Q: What does r2SCAN meta-GGA give for the (310) facet of W13Re12Ga4 (I-43m)?
A: The surface energy γ is 2.87 J m-2.

Q: What does r2SCAN meta-GGA give for AlB2-type VB2 (P6/mmm)?
A: The shear modulus of elasticity is 256 GPa and the E is 597 GPa.
As measured, it has a Young's modulus of 510 GPa.

Task: estimate the r²SCAN+rVV10 result for VS2 (P6_3/mmc).
Answer: energy barrier for interlayer sliding 2.13 meV/Å^2 and interlayer sliding barrier (at the harder gap if there are two) 2.13 meV/Å^2

Task: estimate the the RPA on formation and cohesion (on r²SCAN's orbitals) result for YThN2 (R-3m).
Answer: formation energy in the random phase approximation -1.66 eV atom⁻¹

Q: What does r2SCAN meta-GGA give for Ni3IrO4 (Pm-3m)?
A: The bulk elastic modulus is 216 GPa.

Q: What does r2SCAN meta-GGA give for the (211) facet of Mg4Rh6PtAs6 (Im-3m)?
A: The surface energy γ is 1.15 J m-2.

Q: What does r2SCAN meta-GGA give for Ni4Zn2AlGe (R-3m)?
A: The magnetic moment is 0.00 μ_B/atom.

Q: What does r2SCAN meta-GGA give for BaVO3Cl (Pnma)?
A: The volume is 17.1 Å3/atom.

Task: estimate the r2SCAN meta-GGA result for Ac2SeS (R-3m).
Answer: mass density 7.83 g/cm3, energy of cohesion 5.36 eV atom⁻¹ and DOS at the Fermi level 0.438 per eV per atom

Task: estimate the r2SCAN meta-GGA result for ScTiCo2Si2 (P2_1/m).
Answer: magnetic moment 0.01 μ_B/atom

Q: What does r2SCAN meta-GGA give for LaPdGa6 (P4/mmm)?
A: The formation energy per atom is -0.58 eV atom⁻¹.

Task: estimate the r2SCAN meta-GGA result for Ti5Ru6Sb3 (R3m).
Answer: magnetic moment 0.00 μ_B/atom